Formula  System  Method  Remark  Result
aqueous Si-Si cleavage reaction between HF and the Si(OH)₃-SiH₂SiH₃ cluster model of silicon  associative pathway, 3 additional explicit waters, etchant concentration 1 mol/L  PBE0-D3(BJ)/SMD//B3LYP-D4  this method missed its lab check  G_rel of the reactant complex (RC) at 25 °C, with the infinitely separated reactants set to zero 14.2 kJ mol⁻¹; Gibbs free energy of the first transition state (Si-F bond formation) relative to the separated reactants at 25 °C 53.5 kJ mol⁻¹; Gibbs free energy of the first intermediate (adduct) relative to the separated reactants at 25 °C 34.4 kJ mol⁻¹; free energy of the Si–Si cleavage transition state TS2 at 25 °C relative to the reactants at infinite separation 65.6 kJ mol⁻¹; ΔG(separated reactants → Int2) at 25 °C, with the bond cleaved and a new substituent on the central atom 45.7 kJ mol⁻¹; free energy of the third transition state (2 hydrogen transfers) relative to the isolated reactants at 25 °C 45.3 kJ mol⁻¹
Si–N scission of a water-solvated silicon nitride cluster (Si(OH)₃-NHSi(OH)₃) by H₃PO₄ in combination with the H₃O⁺ cation  microsolvated by 3 additional H2O, c(preassociated etchant) = 1 mol/L, associative path  ωB97M-V/C-PCM//B3LYP-D4  this method missed its lab check  G_rel of the reactant complex (RC) at 25 °C, with the infinitely separated reactants set to zero 17.0 kJ mol⁻¹; Gibbs free energy of the first transition state (Si-O bond formation) relative to the separated reactants at 25 °C 54.3 kJ mol⁻¹; Gibbs free energy change for forming the intermediate adduct from the separated reactants at 25 °C -0.6 kJ mol⁻¹; ΔG_TS2 relative to the free reactants (Si-N breaking, T = 25 °C) 15.6 kJ mol⁻¹; relative free energy of the product complex (PC) at 25 °C, with the sum of the isolated reactants set to zero -56.5 kJ mol⁻¹